{"formula": "C8H20N2O4", "sg": "P-1", "xc": "r2SCAN+rVV10", "volume per atom [Å³ per atom]": 8.0}
{"formula": "IrOTi3", "sg": "No. 140", "xc": "r2SCAN meta-GGA", "volume per atom [Å³ per atom]": 13.4}
{"formula": "Hf2RhV2", "sg": "No. 139", "xc": "r2SCAN meta-GGA", "volume per atom [Å³ per atom]": 16.8}
{"formula": "Y8GeBi3Te4", "sg": "R-3m", "xc": "r2SCAN+rVV10", "volume per atom [Å³ per atom]": 29.4}